Computed values

At the LDA on r2SCAN+rVV10 geometries level, a Pca2_1 ZrO2 (111) slab in vacuum (6 cation layers) (c as the polar axis, (1×2) cell, adsorbates: 2 OH⁻ (positive face) and 2 H⁺ (negative face), defects per 92 Å² cell: 2 La_Zr and 1 V_O, dopant site: outermost cation layer at the negative polar face) (remark: not checked against measurements; includes a lasting rearrangement of the host) shows a solution energy (taking up hexagonal La2O3 and giving off monoclinic ZrO2) of -1.063 eV per La.
At the r2SCAN+rVV10 level, an isolated slab with 6 metal-atom layers built from bulk P21/c HfO2 in the (001) orientation (p(2×1), clean surfaces, 1 substitutional La at Hf sites with 1 F at O sites per 53 Å² cell, dopants in the surface cation layer) (remark: not checked against measurements) shows a solution energy (taking up hexagonal La2O3 and HF and giving off monoclinic HfO2 and H2O) of -3.016 eV per La and a change on doping in the vacuum-level step (face near the dopants minus far face) of -1.04 eV.
According to PBEsol on r2SCAN+rVV10 geometries, a Pca2_1 Hf0.5Zr0.5O2 (111) slab in vacuum (6 cation layers) (polar axis c, Hf and Zr in alternate planes, with 1 × (OH⁻ added on the positive face and H⁺ added on the negative face), doped with 1 La for Hf and 1 interstitial H per 45 Å² cell, dopants in the outermost cation layer at the polarization's positive face) (remark: not checked against measurements) has a solution energy (taking up hexagonal La2O3 and H2O and giving off monoclinic HfO2) of -2.113 eV per La.